Relaxed structures from a DFT study of the ligand transfer F* + SiBr4 → Br* + SiFBr3, which hands Br to a top Al atom (originally bonded to 2 O and 2 F) on amorphous Al2O3 with 7.2 F per nm²

They can include metastable forms and reference structures, such as a clean host or a free molecule. Learned potentials proposed many of the starting structures, and made any amorphous part.

A slab (Al36Br4F8H6O53Si), relaxed in r2SCAN+rVV10 with the first 52 atoms held:
108
Lattice="10.3634 0 0 -0.0736 10.699 0 0 0 27.5" pbc="T T F"
H 0.559 4.656 6
H 9.607 0.713 6.199
H 5.632 10.403 6.731
O 0.467 5.129 6.829
O 9.748 10.666 6.761
H 9.216 6.821 7.071
O 5.081 10.394 7.52
H 5.85 3.325 7.611
H 1.074 0.032 7.696
O 8.667 6.339 7.703
O 9.895 2.857 7.856
O 7.309 9.059 7.923
O 7.394 1.112 8.008
O 5.21 2.731 8.013
O 2.407 3.369 8.13
Al 9.449 4.684 8.081
Al 1.776 5.05 8.104
O 2.843 6.349 8.106
Al 8.641 10.293 8.097
O 1.708 0.529 8.281
Al 1.059 2.227 8.485
Al 5.694 1.061 8.626
O 7.882 4.029 8.639
O 9.609 8.793 8.656
Al 8.473 2.212 8.85
Al 5.698 9.097 8.78
Al 8.071 7.672 8.858
O 3.776 9.044 9.201
Al 3.864 3.176 9.336
O 0.419 4.942 9.326
O 9.387 0.712 9.424
Al 3.141 7.388 9.432
O 4.031 1.361 9.509
O 6.329 7.542 9.528
Al 2.936 10.63 9.5
O 5.972 10.427 9.972
Al 6.879 4.149 10.114
O 0.801 2.328 10.245
O 5.134 4.168 10.174
Al 10.305 8.272 10.16
O 1.593 7.613 10.329
O 9.011 7.104 10.36
O 7.605 2.534 10.503
O 2.728 4.054 10.619
Al 0.226 0.58 10.739
O 4.096 6.629 10.674
Al 0.954 4.024 10.781
O 1.936 10.629 10.955
O 7.274 5.504 11.122
Al 5.875 6.843 11.183
O 9.971 9.604 11.252
Al 4.009 4.947 11.604
Al 5.907 10.127 11.648
Al 8.886 5.894 11.691
O 10.036 4.498 11.906
Al 1.994 7.338 12.036
Al 8.095 1.862 12.083
O 9.794 1.276 12.246
O 6.331 8.458 12.19
O 2.374 5.74 12.419
O 6.952 0.59 12.545
O 5.286 5.867 12.575
O 4.435 10.583 12.574
O 0.325 7.498 12.707
Al 2.59 10.451 12.689
Al 10.049 9.178 12.932
O 2.835 8.54 13.038
O 8.034 3.183 13.242
O 3.721 3.939 13.18
O 2.314 1.518 13.263
O 8.709 5.896 13.52
O 0.95 10.205 13.55
Al 0.55 1.231 13.684
Al 9.625 4.157 13.753
Al 5.524 0.525 13.938
Al 7.025 8.545 13.881
O 8.759 8.619 13.915
Al 2.44 4.945 14.029
O 5.48 2.27 14.12
Al 3.632 2.433 14.093
Al 5.212 5.902 14.287
Al 10.171 6.803 14.317
O 0.692 5.231 14.386
O 0.003 2.653 14.538
Al 6.929 3.13 14.647
O 6.5 7.113 14.733
Al 2.892 7.916 14.713
O 3.525 6.254 14.795
O 6.531 10.059 14.769
F 9.503 0.282 15.012
F 3.982 0.73 14.951
O 6.247 4.707 15.06
Al 7.724 5.799 15.166
F 1.184 7.731 15.166
F 2.707 3.46 15.257
O 8.659 4.272 15.47
Al 7.919 0.12 15.728
O 7.706 1.886 15.74
F 3.734 8.899 15.719
F 9.117 6.798 15.786
Al 9.313 2.72 15.986
F 7.994 10.014 17.153
F 10.051 2.324 17.399
Br 4.228 4.181 17.912
Br 6.836 6.668 17.935
Br 7.53 3.335 19.036
Si 5.999 4.895 18.983
Br 5.461 5.521 21.006

A slab (Al36Br4F8H6O53Si), relaxed in r2SCAN+rVV10 with the first 52 atoms held:
108
Lattice="10.3634 0 0 -0.0736 10.699 0 0 0 27.5" pbc="T T F"
H 0.559 4.656 6
H 9.607 0.713 6.199
H 5.632 10.403 6.731
O 0.467 5.129 6.829
O 9.748 10.666 6.761
H 9.216 6.821 7.071
O 5.081 10.394 7.52
H 5.85 3.325 7.611
H 1.074 0.032 7.696
O 8.667 6.339 7.703
O 9.895 2.857 7.856
O 7.309 9.059 7.923
O 7.394 1.112 8.008
O 5.21 2.731 8.013
O 2.407 3.369 8.13
Al 9.449 4.684 8.081
Al 1.776 5.05 8.104
O 2.843 6.349 8.106
Al 8.641 10.293 8.097
O 1.708 0.529 8.281
Al 1.059 2.227 8.485
Al 5.694 1.061 8.626
O 7.882 4.029 8.639
O 9.609 8.793 8.656
Al 8.473 2.212 8.85
Al 5.698 9.097 8.78
Al 8.071 7.672 8.858
O 3.776 9.044 9.201
Al 3.864 3.176 9.336
O 0.419 4.942 9.326
O 9.387 0.712 9.424
Al 3.141 7.388 9.432
O 4.031 1.361 9.509
O 6.329 7.542 9.528
Al 2.936 10.63 9.5
O 5.972 10.427 9.972
Al 6.879 4.149 10.114
O 0.801 2.328 10.245
O 5.134 4.168 10.174
Al 10.305 8.272 10.16
O 1.593 7.613 10.329
O 9.011 7.104 10.36
O 7.605 2.534 10.503
O 2.728 4.054 10.619
Al 0.226 0.58 10.739
O 4.096 6.629 10.674
Al 0.954 4.024 10.781
O 1.936 10.629 10.955
O 7.274 5.504 11.122
Al 5.875 6.843 11.183
O 9.971 9.604 11.252
Al 4.009 4.947 11.604
Al 5.906 10.127 11.648
Al 8.886 5.894 11.693
O 10.037 4.499 11.907
Al 1.996 7.338 12.036
Al 8.095 1.862 12.083
O 9.795 1.276 12.248
O 6.327 8.457 12.19
O 2.378 5.743 12.424
O 6.953 0.59 12.544
O 5.288 5.866 12.572
O 4.434 10.585 12.573
O 0.327 7.498 12.708
Al 2.59 10.453 12.69
Al 10.047 9.178 12.932
O 2.838 8.541 13.037
O 8.036 3.184 13.242
O 3.721 3.935 13.175
O 2.314 1.518 13.27
O 8.711 5.894 13.524
O 0.95 10.203 13.549
Al 0.549 1.229 13.688
Al 9.625 4.156 13.755
Al 5.525 0.526 13.937
Al 7.022 8.546 13.881
O 8.753 8.626 13.909
Al 2.447 4.941 14.032
O 5.481 2.27 14.118
Al 3.634 2.434 14.097
Al 5.216 5.899 14.282
Al 10.181 6.794 14.315
O 0.698 5.223 14.387
O 0.002 2.652 14.541
Al 6.929 3.131 14.645
O 6.497 7.114 14.738
Al 2.899 7.913 14.709
O 3.533 6.252 14.797
O 6.529 10.059 14.769
F 9.507 0.279 15.017
F 3.986 0.728 14.952
O 6.246 4.705 15.058
Al 7.725 5.802 15.183
F 1.194 7.725 15.165
F 2.732 3.47 15.267
O 8.659 4.272 15.479
Al 7.92 0.12 15.726
O 7.705 1.884 15.733
F 3.741 8.893 15.721
F 9.133 6.805 15.777
Al 9.312 2.715 15.988
F 7.979 10.042 17.168
F 10.041 2.304 17.399
Br 6.811 6.59 17.846
Br 10.034 5.382 18.849
Br 7.165 3.212 18.957
Si 7.896 5.252 19.259
Br 7.448 5.935 21.285

A slab (Al36Br4F8H6O53Si), relaxed in r2SCAN+rVV10 with the first 52 atoms held:
108
Lattice="10.3634 0 0 -0.0736 10.699 0 0 0 27.5" pbc="T T F"
H 0.559 4.656 6
H 9.607 0.713 6.199
H 5.632 10.403 6.731
O 0.467 5.129 6.829
O 9.748 10.666 6.761
H 9.216 6.821 7.071
O 5.081 10.394 7.52
H 5.85 3.325 7.611
H 1.074 0.032 7.696
O 8.667 6.339 7.703
O 9.895 2.857 7.856
O 7.309 9.059 7.923
O 7.394 1.112 8.008
O 5.21 2.731 8.013
O 2.407 3.369 8.13
Al 9.449 4.684 8.081
Al 1.776 5.05 8.104
O 2.843 6.349 8.106
Al 8.641 10.293 8.097
O 1.708 0.529 8.281
Al 1.059 2.227 8.485
Al 5.694 1.061 8.626
O 7.882 4.029 8.639
O 9.609 8.793 8.656
Al 8.473 2.212 8.85
Al 5.698 9.097 8.78
Al 8.071 7.672 8.858
O 3.776 9.044 9.201
Al 3.864 3.176 9.336
O 0.419 4.942 9.326
O 9.387 0.712 9.424
Al 3.141 7.388 9.432
O 4.031 1.361 9.509
O 6.329 7.542 9.528
Al 2.936 10.63 9.5
O 5.972 10.427 9.972
Al 6.879 4.149 10.114
O 0.801 2.328 10.245
O 5.134 4.168 10.174
Al 10.305 8.272 10.16
O 1.593 7.613 10.329
O 9.011 7.104 10.36
O 7.605 2.534 10.503
O 2.728 4.054 10.619
Al 0.226 0.58 10.739
O 4.096 6.629 10.674
Al 0.954 4.024 10.781
O 1.936 10.629 10.955
O 7.274 5.504 11.122
Al 5.875 6.843 11.183
O 9.971 9.604 11.252
Al 4.009 4.947 11.604
Al 5.912 10.12 11.649
Al 8.885 5.897 11.693
O 10.037 4.502 11.905
Al 1.987 7.333 12.033
Al 8.099 1.856 12.078
O 9.8 1.276 12.246
O 6.335 8.451 12.2
O 2.374 5.74 12.423
O 6.962 0.581 12.544
O 5.286 5.874 12.578
O 4.439 10.577 12.578
O 0.318 7.495 12.703
Al 2.592 10.449 12.687
Al 10.047 9.177 12.932
O 2.831 8.537 13.026
O 8.043 3.18 13.23
O 3.72 3.942 13.177
O 2.321 1.514 13.272
O 8.702 5.899 13.52
O 0.952 10.2 13.547
Al 0.552 1.226 13.688
Al 9.628 4.156 13.748
Al 5.528 0.527 13.936
Al 7.026 8.537 13.897
O 8.76 8.62 13.922
Al 2.441 4.946 14.035
O 5.489 2.273 14.095
Al 3.639 2.439 14.095
Al 5.211 5.906 14.29
Al 10.16 6.803 14.318
O 0.691 5.234 14.385
O 0.015 2.655 14.541
Al 6.935 3.133 14.629
Al 2.873 7.918 14.698
O 3.525 6.266 14.798
O 6.498 7.113 14.772
O 6.531 10.06 14.775
F 9.507 0.298 14.984
F 4 0.749 14.963
O 6.241 4.701 15.048
Al 7.721 5.792 15.183
F 1.171 7.731 15.16
F 2.732 3.475 15.265
O 8.659 4.264 15.446
Al 7.928 0.129 15.714
O 7.705 1.891 15.733
F 3.66 8.958 15.694
F 9.11 6.798 15.79
Al 9.316 2.722 15.98
F 8.054 10.046 17.144
F 9.989 2.393 17.437
Br 7.326 5.416 18.103
Br 5.301 8.344 18.1
Si 6.678 7.183 19.321
Br 8.445 8.309 19.904
Br 5.665 6.379 21.088

A slab (Al36Br4F8H6O53Si), relaxed in r2SCAN+rVV10 with the first 52 atoms held:
108
Lattice="10.3634 0 0 -0.0736 10.699 0 0 0 27.5" pbc="T T F"
H 0.559 4.656 6
H 9.607 0.713 6.199
H 5.632 10.403 6.731
O 0.467 5.129 6.829
O 9.748 10.666 6.761
H 9.216 6.821 7.071
O 5.081 10.394 7.52
H 5.85 3.325 7.611
H 1.074 0.032 7.696
O 8.667 6.339 7.703
O 9.895 2.857 7.856
O 7.309 9.059 7.923
O 7.394 1.112 8.008
O 5.21 2.731 8.013
O 2.407 3.369 8.13
Al 9.449 4.684 8.081
Al 1.776 5.05 8.104
O 2.843 6.349 8.106
Al 8.641 10.293 8.097
O 1.708 0.529 8.281
Al 1.059 2.227 8.485
Al 5.694 1.061 8.626
O 7.882 4.029 8.639
O 9.609 8.793 8.656
Al 8.473 2.212 8.85
Al 5.698 9.097 8.78
Al 8.071 7.672 8.858
O 3.776 9.044 9.201
Al 3.864 3.176 9.336
O 0.419 4.942 9.326
O 9.387 0.712 9.424
Al 3.141 7.388 9.432
O 4.031 1.361 9.509
O 6.329 7.542 9.528
Al 2.936 10.63 9.5
O 5.972 10.427 9.972
Al 6.879 4.149 10.114
O 0.801 2.328 10.245
O 5.134 4.168 10.174
Al 10.305 8.272 10.16
O 1.593 7.613 10.329
O 9.011 7.104 10.36
O 7.605 2.534 10.503
O 2.728 4.054 10.619
Al 0.226 0.58 10.739
O 4.096 6.629 10.674
Al 0.954 4.024 10.781
O 1.936 10.629 10.955
O 7.274 5.504 11.122
Al 5.875 6.843 11.183
O 9.971 9.604 11.252
Al 4.009 4.947 11.604
Al 5.91 10.117 11.646
Al 8.883 5.894 11.699
O 10.036 4.495 11.908
Al 1.992 7.342 12.035
Al 8.093 1.858 12.08
O 9.798 1.281 12.245
O 6.328 8.45 12.197
O 2.375 5.747 12.421
O 6.958 0.581 12.54
O 5.289 5.869 12.574
O 4.438 10.579 12.57
O 0.327 7.504 12.709
Al 2.596 10.451 12.687
Al 10.045 9.185 12.937
O 2.826 8.552 13.038
O 2.337 1.527 13.245
O 8.033 3.178 13.235
O 3.718 3.942 13.169
O 8.708 5.891 13.529
O 0.936 10.227 13.564
Al 0.588 1.26 13.65
Al 9.613 4.151 13.76
Al 5.535 0.532 13.923
Al 7.026 8.54 13.893
O 8.753 8.628 13.908
Al 2.447 4.946 14.028
O 5.486 2.277 14.089
Al 3.648 2.442 14.088
Al 5.223 5.912 14.285
Al 10.176 6.786 14.308
O 0.697 5.21 14.382
O -0.009 2.622 14.548
Al 6.925 3.142 14.637
Al 2.888 7.918 14.708
O 3.531 6.263 14.786
O 6.504 7.115 14.765
O 6.518 10.057 14.772
F 3.994 0.742 14.946
O 6.23 4.705 15.066
F 9.469 0.23 15.218
Al 7.723 5.797 15.242
F 1.188 7.717 15.16
F 2.739 3.467 15.262
O 8.65 4.244 15.456
O 7.662 1.882 15.737
F 3.688 8.909 15.742
Al 7.848 0.112 15.813
F 9.157 6.797 15.778
Al 9.286 2.679 15.983
F 7.328 5.978 17.224
F 9.941 2.402 17.461
Br 7.739 9.797 17.826
Br 4.531 6.716 18.155
Br 6.139 3.479 18.502
Si 6.374 5.638 18.501
Br 7.466 6.353 20.229
